First-principles data

crystal	symmetry	case	functional	remark	result
LaPtSi2	Cmcm	V_La[0] defect, 32-atom simulation cell, with respect to the elemental phases	DFT (PBEsol)	-	defect formation enthalpy ΔH_f 4.99 eV
Pd14InSb	P4/mmm	Sb_Pd[0] defect (site 2 of 5), supercell of 32 atoms	DFT (PBEsol)	-	density of states within about 0.4 eV of the Fermi energy 0.907 states/eV per atom
Fe3Co8Ga5	R-3m	-	r2SCAN meta-GGA	-	lattice parameter a 4.016 Å; cell length c 39.45 Å
CdSiPAs (010) surface	Cc	4.1 Å thick layer	r2SCAN+D3(BJ)	-	electron affinity 4.33 eV
BaYMnS4	P21/m	neutral Mn-on-Y antisite, 28-atom cell	r2SCAN+rVV10	-	density of states within about 0.4 eV of the Fermi energy 0.261 states/eV per atom; spin polarization around the Fermi energy 95.90 %; total spin moment m_s of the cell 20 μB; largest local magnetic moment (spin contribution) 4.106 μB
HfIrRhSn	I-4m2	neutral Hf vacancy, 32-atom cell, from the pure elements	DFT (PBEsol)	-	defect formation enthalpy ΔH_f 2.71 eV
BaZnTiSe4 (100) surface	P4/nbm	16.3 Å thick layer	BEEF-vdW	-	electron affinity 4.42 eV
Ca2AgZn3Sn4	C222	Pb substituting for Sn (site 2 of 3), 1 in 12	r2SCAN meta-GGA	-	lattice parameter a 6.392 Å; cell parameter along the b axis 6.425 Å; cell length c 11.57 Å; ⟨d_NN⟩ (dopant site, 4-fold coordination) 2.858 Å; atomic volume change ΔΩ/Ω_0 0.753 %
FrLi2P	Pmmn	-	mBEEF	doubtful	hole effective mass (harmonic mean over directions) 0.586 mₑ
Pt8Sn	I4/mmm	-	HSE12s	-	calculated energy band gap 0.00 eV
MgMn2Cl6	C2/m	-	r2SCANh	not the ground state	calculated widest DOS gap near the Fermi level E_F 4.250 eV; calculated gap between the highest occupied and lowest unoccupied levels 4.250 eV; largest local magnetic moment (spin contribution) 4.603 μB
InAt3	C2/m	sheet, thickness of 2 layers	rVV10	-	cleaving energy 0.30 J/m2